Computed values

formula & space group & system & functional & result \\
\hline
NO$_3$Br & P2$_1$/m & - & r²SCAN+D4 & density 2.77 g/cm³; energy above competing phases 69 meV/atom \\
SnNi$_4$Y & F$\bar{4}$3m & - & r2SCAN & density 8.58 g/cm³; energy above competing phases 41 meV/atom; cohesive energy 4.66 eV/atom; states at Fermi level 0.82 per eV per atom \\
MnCoLaSrO$_6$ & Cm & - & r²SCAN+U & largest atomic moment 2.91 μB; magnetisation 0.00 T; lead of parallel spins over the best other order -1 meV per magnetic atom \\
cubic double perovskite BiNaRb$_2$F$_6$ & - & - & HSE06 & theoretical band gap 6.4 eV \\
Cu$_8$K$_3$Se$_6$ & C2/m & - & r2SCAN & magnetic moment 0.0 μB per atom \\
MoWB & Cmcm & - & r2SCAN & density 13.17 g/cm³; energy above competing phases 41 meV/atom; cohesive energy 6.91 eV/atom; states at Fermi level 0.38 per eV per atom \\
MgZrS2 & P63/mmc & no spin & r2SCAN & shear modulus 75 GPa; Young's modulus 183 GPa \\
Th2Ir3Si5 & Ibam & - & r2SCAN & formation energy -1.1 eV per atom \\